Computed values

Q: What does r2SCAN+rVV10 give for the reaction O-AlCl2* + H2 → O-AlHCl* + HCl (co-reactant's ligand exchange; following O-H* + AlCl3 → O-AlCl2* + HCl; the grafted Al is bonded to one O and one OH of the surface) on α-cristobalite SiO2(101) slab with 4.9 single Si–OH groups per square nanometer of surface (in-plane supercell area of 1.63 nm²) (remark: this method missed its lab check on barriers)?
A: The activation barrier (from the adsorbed state) is 1.82 eV, the transition-state energy (relative to the separated reactants) is 1.73 eV and the reverse barrier (from the adsorbed products) is 0.44 eV.

Task: estimate the rev-vdW-DF2//r2SCAN+rVV10 result for the reaction O-H* + Cu(hfac)2 → O-Cu(hfac)* + Hhfac (first ligand exchange) on hydroxylated monoclinic-phase HfO2 (-111), OH site density 2.3 per nm² terminal plus 2.3 per nm² bridging (A = 1.31 nm² per surface cell) (remark: r2SCAN+rVV10 missed its lab check on barriers; a higher saddle may lie on the way; a lower path may exist).
Answer: activation barrier (from the adsorbed state) 0.97 eV, transition-state energy (relative to the separated reactants) -0.89 eV, reverse barrier (from an intermediate) 0.40 eV and overall barrier (largest rise from any state to a later one, desorption included) 1.79 eV

Q: What does r2SCAN+rVV10 give for the reaction O-AlMeCl* + N2O → O-AlCl(OMe)* + N2 (oxidant's insertion; following O-H* + AlMe2Cl → O-AlMeCl* + CH4; the grafted Al is bonded to one O and two OH of the surface) on hydroxylated α-Al2O3(0001) slab carrying 15.3 bridging OH groups per square nanometre (in-plane supercell area of 1.37 nm²) (remark: not checked against measurements)?
A: The activation barrier (from the adsorbed state) is 1.61 eV, the transition-state energy (relative to the separated reactants) is 1.23 eV, the reverse barrier (from the adsorbed products) is 4.89 eV and the overall barrier (largest rise from any state to a later one, desorption included) is 1.61 eV.

Task: estimate the rev-vdW-DF2//r2SCAN+rVV10 result for the etch step (*Si)GeH2(OH) + H(g) → *Si• + GeH3(OH)(g) (H• breaking the last Ge-Si back bond, from the Ge side) on Si(111), with one H on each top Si atom (1.15 nm² cell) (remark: r2SCAN+rVV10 missed its lab check on barriers; a lower path may exist; for an etchant aimed at that atom, though a free one may go elsewhere; semilocal DFT tends to lower or remove radicals' barriers).
Answer: activation barrier (from the adsorbed state) -0.01 eV, transition-state energy (relative to the separated reactants) -0.09 eV, reverse barrier (from the adsorbed products) 1.05 eV and overall barrier (largest rise from any state to a later one, desorption included) 0.28 eV

Q: What does r2SCAN on r2SCAN+rVV10 geometries give for the reaction Mg-O + NH3 → Mg-NH2 + H-O of one molecule with one Mg-O bond in amorphous-phase MgSiO3 (single typical site, bond length 2.09 Å, first shell of target Mg: 5 O, of leaving O: 1 Si and 3 Mg, angles to the bond at O: 91°, 95°, 104°) (remark: barely checked against measurements; a learned potential made the glass; other bonds change too; probably about 0.2 eV too low, to judge by coupled cluster on molecules; the search is unsure in glasses with a metal; includes the molecule's move from another atom, where it may react more easily; a higher saddle may lie on the way)?
A: The activation barrier (from the molecule's lowest state beside the bond) is 0.57 eV.

Q: What does rev-vdW-DF2//r2SCAN+rVV10 give for the reaction N2H4(g) + CH3* → N2H3* + CH4(g) (exchange with a surface group; the molecule's H atom bonds to the surface group's C atom, and the rest of the molecule stays on the surface) at a surface Ga atom on GaN (10-10) surface, otherwise clean (next to an H-covered N atom, in-plane cell area 1.32 nm²) (remark: not checked against measurements)?
A: The activation barrier (from the adsorbed state) is 1.97 eV, the transition-state energy (relative to the separated reactants) is -0.04 eV and the reverse barrier (from the adsorbed products) is 0.88 eV.

Q: What does r2SCAN+rVV10 give for the reaction F* + H* → HF(g) (recombinative desorption) at two neighbouring top atoms (C-F and C-H) on 4H-SiC(000-1) (rest of the surface covered with H) (in-plane supercell area of 0.98 nm²) (remark: this method missed its lab check on barriers; a spin crossing wasn't calculated)?
A: The activation barrier is 2.97 eV, the reverse barrier (from the adsorbed products) is 0.66 eV and the overall barrier (largest rise from any state to a later one, desorption included) is 2.97 eV.

Q: What does r2SCAN+rVV10 give for the etch step (*Ge)GeF3 + H(g) → *Ge• + GeHF3(g) (H• breaking the last Ge-Ge back bond) on Ge(111), with one H on each top Ge atom (1.25 nm² cell) (remark: this method missed its lab check on barriers; no saddle was found; semilocal DFT tends to lower or remove radicals' barriers)?
A: The activation barrier (from the start of the path) is 0.00 eV and the overall barrier (largest rise from any state to a later one, desorption included) is 0.29 eV.

Task: estimate the HSE06-D3(BJ)//r2SCAN+rVV10 result for the etch step (*Ge)2(*GeH)Si(OH) + HBr(g) → (*Ge)(*GeH)SiBr(OH) + *GeH (HBr breaking the Si-Ge back bond) on dimerized Si0.5Ge0.5(100) with OH at the Si end and H at the Ge end of each dimer, on alternating sides of the row (cleavage of the 2.39 Å bond of the Si initially coordinated by O at 1.66 Å and Ge at 2.39, 2.39 and 2.46 Å, cell area 1.22 nm²) (remark: r2SCAN+rVV10 missed its lab check on barriers; one random arrangement of the alloy).
Answer: activation barrier (from the adsorbed state) 0.85 eV, transition-state energy (relative to the separated reactants) 0.33 eV, reverse barrier 0.55 eV and overall barrier (largest rise from any state to a later one) 0.85 eV

Q: What does HSE06-D3(BJ)//r2SCAN+rVV10 with a ωB97M-V cluster correction give for the etch step (*N)2(*NH)Si(SH) + HF(g) + H2O(g) → (*N)2(*NH)SiF + H2O(g) + H2S(g) (HF replacing SH, with H2O as the proton's relay) on β-Si3N4(0001) with 6.0 × 10¹⁴ NH2/cm² and 6.0 × 10¹⁴ NH/cm² (simulation cell of 1.50 nm²) (remark: r2SCAN+rVV10 missed its lab check on barriers; a barrierless path may exist; a higher saddle may lie on the way)?
A: The activation barrier (from the adsorbed state) is 2.04 eV.

Q: What does rev-vdW-DF2 on r2SCAN+rVV10 geometries give for the reaction Hf-O + H2S → Hf-SH + H-O of one molecule with one Hf-O bond in amorphous-phase HfSiO4 (one bond chosen for product stability, 1.97 Å long, coordination 6 O at the attacked Hf and 2 Hf at the leaving O, angle at that O 107°) (remark: barely checked against measurements; a learned potential made the glass; other bonds change too; probably about 0.2 eV too low, to judge by coupled cluster on molecules; the search is unsure in glasses with a metal; includes the molecule's move from another atom, where it may react more easily; the attacked bond doesn't fully break)?
A: The activation barrier (from the molecule's lowest state beside the bond) is 0.93 eV.

Q: What does r2SCAN+rVV10 give for the etch step CH3Cl(g) → CH3 (on 1 As) + Cl (on 1 Ga) (CH3Cl breaking its C-Cl bond) on bare (110) surface of GaAs (simulation cell of 1.35 nm²) (remark: not checked against measurements)?
A: The activation barrier (from the adsorbed state) is 0.60 eV, the transition-state energy (relative to the separated reactants) is 0.08 eV, the reverse barrier is 1.59 eV and the overall barrier (largest rise from any state to a later one) is 0.60 eV.

Task: estimate the HSE06-D3(BJ)//r2SCAN+rVV10 result for the reaction O-H* + O-GaEt2* → (O)2GaEt* + C2H6 (later ligand exchange; following O-H* + GaEt3 → O-GaEt2* + C2H6; the grafted Ga is bonded to two O of the surface) on amorphous InGaZnO4 with 6.9 OH per nm² (1.16 nm² cell) (remark: r2SCAN+rVV10 missed its lab check on barriers; a higher saddle may lie on the way; a lower path may exist; one patch of a glass that a learned potential made).
Answer: activation barrier 1.66 eV and reverse barrier (from the adsorbed products) 0.76 eV

Q: What does HSE06-D3(BJ)//r2SCAN+rVV10 give for the reaction AlMe2(OiPr) → AlMe(OiPr)* + Me* (dissociative adsorption) on clean monoclinic ZrO2(-111) (in-plane supercell area of 1.33 nm²) (remark: r2SCAN+rVV10 missed its lab check on barriers)?
A: The activation barrier (from the adsorbed state) is 0.61 eV, the transition-state energy (relative to the separated reactants) is -2.86 eV and the reverse barrier is 0.34 eV.

Q: What does HSE06-D3(BJ)//r2SCAN+rVV10 give for the ligand transfer F* + Hacac → acac* + HF, which hands acac to a top Ba atom (originally bonded to 7 F) on BaF2(111) surface (surface area of 1.48 nm² per cell) (remark: r2SCAN+rVV10 missed its lab check on barriers; a lower path may exist)?
A: The activation barrier (from the adsorbed state) is 0.84 eV, the transition-state energy (relative to the separated reactants) is -0.06 eV, the reverse barrier (from the adsorbed products) is 0.51 eV and the overall barrier (largest rise from any state to a later one, desorption included) is 1.10 eV.

Q: What does RPBE//r2SCAN+rVV10 give for the reaction SnH4(g) → SnH3* + H* (dissociative adsorption; SnH3 goes to the Sn atom and H to the Ge atom) at the two atoms of one dimer (bare Ge and bare Sn) on clean Ge(001)-(2×1) (A = 2.56 nm² per surface cell) (remark: r2SCAN+rVV10 missed its lab check on barriers; one fragment hasn't reached its own site)?
A: The activation barrier (from the adsorbed state) is 0.18 eV, the transition-state energy (relative to the separated reactants) is 0.21 eV and the overall barrier (largest rise from any state to a later one) is 0.21 eV.

Q: What does r2SCAN+rVV10 give for the reaction B2H6(g) → BH3* + BH3(g) (dissociative adsorption; one BH3 stays on the B atom) at the two atoms of one dimer (bare Ge and bare B) on otherwise H-covered Ge(001)-2×1 (2.56 nm² cell) (remark: this method missed its lab check on barriers; a higher saddle may lie on the way; no saddle was found)?
A: The activation barrier (from the start of the path) is 0.61 eV.

Q: What does r2SCAN+rVV10 give for the reaction Ta-N + H2S → Ta-SH + H-N of one molecule with one Ta-N bond in amorphous Ta3N5 (at the bond with the lowest transition state found) (remark: barely checked against measurements; a learned potential made the glass; probably about 0.2 eV too low, to judge by coupled cluster on molecules; the search is unsure in glasses with a metal; the molecule may have easier ways to react; the attacked bond doesn't fully break)?
A: The activation barrier (from the molecule's lowest state beside the bond) is 0.31 eV.

Task: estimate the RPBE//r2SCAN+rVV10 result for the reaction C2H4(g) → C2H4* (addition to dangling bonds; one C atom bonds to the bare site) at a bare C atom on otherwise hydrogen-terminated diamond(110) (next to an H-covered C atom, in-plane cell area 1.07 nm²) (remark: r2SCAN+rVV10 missed its lab check on barriers).
Answer: activation barrier (from the adsorbed state) 0.93 eV, transition-state energy (relative to the separated reactants) 1.06 eV, reverse barrier 0.19 eV and overall barrier (largest rise from any state to a later one) 1.06 eV

Task: estimate the r2SCAN+rVV10 result for the reaction SiHMe3 → SiMe3* + H* (dissociative adsorption) on uncovered Cu(111) surface (A = 0.88 nm² per surface cell) (remark: this method missed its lab check on barriers).
Answer: activation barrier (from the adsorbed state) 0.16 eV, transition-state energy (relative to the separated reactants) -0.52 eV, reverse barrier 0.56 eV and overall barrier (largest rise from any state to a later one) 0.16 eV

Task: estimate the rev-vdW-DF2//r2SCAN+rVV10 result for the reaction O-InEt2* + H2O → O-InEt(OH)* + C2H6 (co-reactant's ligand exchange; following O-H* + InEt3 → O-InEt2* + C2H6; the grafted In is bonded to one O and two OH of the surface) on hydroxylated (010) surface of β-Ga2O3 with terminal and bridging OH densities of 5.8 and 5.8 nm⁻², respectively (A = 1.37 nm² per surface cell) (remark: r2SCAN+rVV10 missed its lab check on barriers; a higher saddle may lie on the way; a lower path may exist; the saddle covers only a later part of the step).
Answer: activation barrier (from the adsorbed state) 1.00 eV and transition-state energy (relative to the separated reactants) 0.26 eV

Task: estimate the PBE0-D3(BJ) on r2SCAN+rVV10 geometries result for the reaction Nb-O + H2 → Nb-H + H-O of one molecule with one Nb-O bond in amorphous Nb2O5 (at the bond with the lowest transition state found) (remark: barely checked against measurements; a learned potential made the glass; probably about 0.2 eV too low, to judge by coupled cluster on molecules; the search is unsure in glasses with a metal; reducing the cations instead may be far more favourable; the attacked bond doesn't fully break).
Answer: activation barrier (from the molecule's lowest state beside the bond) 0.74 eV

Q: What does RPBE//r2SCAN+rVV10 give for the etch step CCl4(g) → CCl3 (near the surface, with no covalent bond to it) + Cl (on 1 Zn), where the CCl3 is held as a cation (CCl4 breaking its C-Cl bond) on sphalerite-type ZnS(110), clean surface (surface area of 1.22 nm² per cell) (remark: not checked against measurements; the saddle may be that of another motion)?
A: The activation barrier (from the adsorbed state) is 0.95 eV, the transition-state energy (relative to the separated reactants) is 1.35 eV, the reverse barrier is 0.04 eV and the overall barrier (largest rise from any state to a later one) is 1.35 eV.

Q: What does HSE06-D3(BJ)//r2SCAN+rVV10 give for the ligand transfer F* + TiCl4 → Cl* + TiFCl3, which hands Cl to a top Al atom (originally bonded to 5 F; already with 1 Cl in place of as many F) on five-coordinate site of α-AlF3(01-12) (surface area of 1.92 nm² per cell) (remark: r2SCAN+rVV10 missed its lab check on barriers; no saddle was found; other bonds change too; the barrier may be largely the molecule's release from another site; the ligand ends on another atom)?
A: The activation barrier (from the adsorbed state) is 1.63 eV.